First-principles data

Hf<sub>3</sub>Co<sub>3</sub>GeSi<sub>2</sub> in P-6, no. 174 was studied in DFT (PBEsol), where its volume per atom equals 14.3 A^3/atom.
Within GFN1-xTB (tight binding), the sodium silver bromide NaAg<sub>4</sub>Br<sub>5</sub> in C2/m, no. 12 is found to have a lowest q = 0 optical phonon frequency ν<sub>opt</sub> (minus sign if imaginary) of 31.82 cm⁻¹.
the barium aluminum zirconium oxide BaAl<sub>2</sub>ZrO<sub>6</sub> in R32, no. 155 (at 4 GPa) was studied in RPBE, where its volume per atom equals 11.2 A^3/atom.
Within AM05+SOC, NaCl-type LuS (-3% biaxial strain parallel to (110), zero out-of-plane strain) is found to have a mean density of states in a window of roughly ±0.2 eV centred on E<sub>F</sub> of 0.367 states/eV per atom and an average electron speed at the Fermi level of 10.06 10⁵ m/s.
Within DFT (PBE), Ti<sub>5</sub>VSn<sub>3</sub> intermetallic in P6<sub>3</sub>/mcm, no. 193 is found to have a net magnetization of 0.00 Bohr magnetons per atom.
An ultrathin sheet of ordered W<sub>0.5</sub>Mo<sub>0.5</sub>Te<sub>2</sub> (uniaxial strain of -1.5% in the sheet plane, transverse to the shortest primitive vector) was studied in DFT (PBEsol), where its in-plane transverse strain equals 0.292 %.
Sc2CuS4 in I4/mmm was studied in SevenNet-0 (machine-learned potential) (remark: without LO-TO splitting), where its top zone-centre optical mode equals 461 cm⁻¹.
Within PET-OMat-S+D3(BJ) (machine-learned potential), the indium gallium aluminum antimonide InGa<sub>5</sub>Al<sub>2</sub>Sb<sub>8</sub> in Cm, no. 8 is found to have a bulk modulus of 50 GPa.